Computed values

DyCo2BC (#107) was studied in DFT-r2SCAN, where its cell volume per atom equals 11.4 Å³ per atom.
Cr3Au (#223) was studied in DFT-PBEsol, where its cell volume per atom equals 12.6 Å³ per atom.
Hf2Zr2C2SeS (#187) (1 + 1 superlattice) was studied in DFT-HSE06, where its cell volume per atom equals 15.5 Å³ per atom.
MgZrCo4 (#216) was studied in DFT-PBEsol, where its longitudinal sound velocity vl (polycrystalline) equals 5.920 km/s, its polycrystalline transverse sound velocity equals 3.085 km/s and its ΘD (elastic) equals 439.3 K.
Within MGGAC, Fe2Co2Al3Si (#99) (2 + 2 superlattice) is found to have a density of states N(E) averaged over approximately EF ± 0.4 eV of 0.330 states/eV per atom, a spin polarisation near the Fermi level of -27.21 % and a max. atomic spin moment ms of 1.028 Bohr magnetons.
Within DFT-HSE06, V3Cr3Sn2 (#148) (2 + 2 superlattice) is found to have a calculated energy gap of 0.00 eV.
Within DFT-PBEsol, MgZrNi4 (#216) is found to have an incompressibility of 169 GPa.
Within DFT-PBEsol, Ru3Co2Cu (#156) is found to have a density of states N(E) averaged over approximately EF ± 0.4 eV of 0.891 states/eV per atom, a spin polarisation near the Fermi level of -24.20 % and a max. atomic spin moment ms of 1.705 Bohr magnetons.
Pd2NiPtSi2 (P21/m) (2 + 2 superlattice) was studied in MACE-MPA-0 (machine-learned potential), where its G_VRH equals 41.26 GPa, its VRH Young's modulus equals 114.8 GPa, its ν (Hill average) equals 0.391, its longitudinal sound velocity vl (polycrystalline) equals 4.738 km/s, its polycrystalline transverse sound velocity equals 2.004 km/s and its ΘD (elastic) equals 279.3 K.
Within vdW-DF-cx, Ba2Sr2SbBiO (#107) (1 + 1 superlattice) is found to have a conduction-band effective mass of 0.17 m0.
Within DFT-r2SCAN, Zn2SnGeAs4 (#7) (2 + 2 superlattice) (remark: doubtful: the gap is so narrow that the bands may be inverted) is found to have a conduction-band effective mass of 0.03 m0.
LiNbRuPb (#216) was studied in DFT-r2SCAN, where its conduction-band effective mass equals 0.43 m0.